Simulation summary

| compound | space group | case | method | remark | result |
|---|---|---|---|---|---|
| NiGe$_2$SiO$_7$ | P1, triclinic | - | r2SCAN+U | - | bulk modulus B$_0$ 166 GPa |
| K$_8$Bi$_3$Ta$_5$O$_{24}$ | R3, rhombohedral | - | HSE06 hybrid DFT | - | theoretical density 5.77 g cm⁻³; energy above the convex hull of competing phases 34 meV per atom |
| ScMo$_2$O$_6$ | P2$_1$, monoclinic | - | HSE06 hybrid DFT | without scattering by spins | 300 K lattice thermal conductivity (LTC) along a from the Peierls–Boltzmann equation using HSE06 10.48 W/m-K; HSE06 phonon thermal conductivity in the b direction at room temperature from Boltzmann transport theory 9.45 W/m-K; HSE06 lattice thermal conductivity κ$_{lat}$ in the c direction at room temperature from the phonon Boltzmann equation 8.85 W/m-K; orientation-averaged phonon thermal conductivity at room temperature excluding phonon-isotope scattering (BTE with the HSE06 hybrid functional) 9.71 W/m-K; HSE06 BTE lattice thermal conductivity κ$_L$ in the best-conducting direction at room temperature 10.69 W/m-K |
| Li$_4$Au$_2$InSn | R3m, rhombohedral | - | r2SCAN, from the optical spectrum | - | intraband plasma energy ħω_p 6.62 eV |
| CuAgP$_4$ | Pc, monoclinic | - | HSE06 hybrid DFT | - | calculated minimum direct band gap 1.59 eV |
| La$_3$Ac$_4$Te$_8$ | I4/mmm, tetragonal | - | r2SCAN+rVV10 | - | bulk modulus B$_0$ 49 GPa |
| Sc$_2$Si$_2$Se | P-6m2, hexagonal | (10-11)-oriented surface | r2SCAN meta-GGA | - | surface energy σ 0.84 J m⁻² |
| WMo7O24 | P1 | - | r2SCAN+U | - | formation energy -1.94 eV atom⁻¹ |